* Ti₇C₂N₅ (C2/m), ordered C2/m structure with 52% unlike-atom pairs: r2SCAN density of states within about 0.4 eV of the Fermi level 0.336 states/eV per atom
* TiPbSr₂O₆ (P4mm): PET-OMat-S (machine-learned potential) volume 15.2 Å³/atom
* Fe2Pt3Pd3 (P4mm): EAM (force field) shear modulus (Hill average) 70.43 GPa, Young's modulus (Hill average) 191.8 GPa, elastic constant C11 291.1 GPa, elastic constant C12 202.7 GPa, elastic constant C13 200.3 GPa, elastic constant C33 287.4 GPa
* Co2Cu3 (R-3m), +0.5% biaxial strain in the (0001) plane: PBE strain normal to the (0001) plane -0.304 %
* Si2GeO6 (C222), +1.5% biaxial strain in the (001) plane: PBEsol (remark: doubtful) hole mass (harmonic mean over directions) 2.801 m_e
* SnCu₂Ag (Pmm2), uniaxial [001] strain of -2.25%: PBEsol volume 15.3 Å³/atom
* ZnSnO₂ (R3m): PBE energy of formation -1.12 eV/atom
* TaSi₄C₅ (Imm2): PBEsol energy of formation -0.05 eV/atom